DFT results

Q: What does DFT-HSE06 give for LuV2 (P6/mmm)?
A: The mean atomic volume is 18 Å³ per atom.

Task: estimate the DFT-HSE06 result for Y5ScIn2O2 (Amm2).
Answer: ΔE_f -1.5 eV/atom

Task: estimate the PBEsol+D3(BJ) result for BaSrPb2Zn2N4 (Amm2) (remark: doubtful: it includes the strain energy of another functional's geometry).
Answer: ΔE_f -0.1 eV/atom

Task: estimate the DFT-PBEsol result for Pb4ZnS5 (I4).
Answer: m_e* 0.24 mₑ

Q: What does DFT-PBEsol give for Ag3TlZrS4 (P-43m) (-1% biaxial strain in the (001) plane)?
A: The directional harmonic mean hole mass ⟨1/m_h*⟩⁻¹ is 0.739 mₑ, the strain energy is 1.270 meV atom⁻¹ and the average in-plane normal stress (+ tensile, − compressive) is -0.748 GPa.

Task: estimate the PET-OMAD-S (machine-learned potential) result for Rh2Al3 (P-3m1).
Answer: ΔE_f -0.8 eV/atom

Task: estimate the PET-OMat-S (machine-learned potential) result for RbNa5As2 (Immm).
Answer: frequency of the lowest Γ-point optical mode (negative values denote imaginary frequencies) 26.30 cm^-1

Q: What does MACE-MPA-0 (machine-learned potential) give for BAl6N6Sb (R3m)?
A: The ΔE_f is -1.0 eV/atom.

Q: What does rev-vdW-DF2 give for ordered VS0.5Se1.5 (Pmn21)?
A: The net magnetic moment μ is 0.2 μB/atom.

Q: What does DFT-r2SCAN give for MnHgF2 (C2/m) (+1% biaxial strain parallel to (001))?
A: The largest local spin magnetic moment μ_spin is 4.613 Bohr magnetons.

When Cu2ZnSnSe4 (tetragonal, I-4) is measured, the band gap is 1.0 eV.
Task: estimate the DFT-HSE06 result for Cu2ZnSnSe4 (I-42m).
Answer: theoretical lowest direct band-gap energy E_dir 0.631 eV

Q: What does DFT-HSE06 give for NaClF (I4/mmm) (+0.8% biaxial strain parallel to (110))?
A: The theoretical lowest direct band-gap energy E_dir is 3.815 eV, the strain energy is 0.067 meV atom⁻¹ and the average in-plane normal stress (+ tensile, − compressive) is 0.301 GPa.